Computed values

GaRh9W2 in P4/mmm, No. 123, tantalum substitutional on tungsten (Ta_W), 1 of 8 replaced | PET-MAD-S 1.6 (machine-learned potential) | ΔE_sub: -1.54 eV
PtCu3La2Ge4 in P-4m2, No. 115, neutral germanium-site vacancy (V_Ge) (site 1 of 3), 30-atom supercell, referenced to the pure elements | SG4 (remark: doubtful: it includes the strain energy of another functional's geometry) | defect formation energy: 1.74 eV
Ba4Sr2N3H3 in C2/m | DFT-HSE06 | bulk elastic modulus: 35 GPa
In6PAs4Sb in P3m1, No. 156, neutral indium-site vacancy (V_In) (site 2 of 6), 36-atom supercell | DFT-r2SCAN | average outward movement of the atoms coordinating the defect site: -0.067 angstrom | largest host-atom relaxation distance: 0.389 angstrom
SnAuSb2(1 0 0) surface in Cmmm, No. 65, 11.8 Å slab | DFT-r2SCAN | E_vac − EF: 4.13 eV
GaRuMg(1 0 0) surface in Amm2, No. 38, 14.7 Å slab | DFT-r2SCAN | E_vac − EF: 4.17 eV
Ho2O3 in P-3m1 | DFT-HSE06 (remark: not the ground state) | calculated VBM–CBM gap: 5.64 eV [expt.: Ho2O3 (Ia-3): band gap 5.3 eV]
WYB4 in Pbam, No. 55 | DFT-HSE06 | calculated direct band gap: 0.611 eV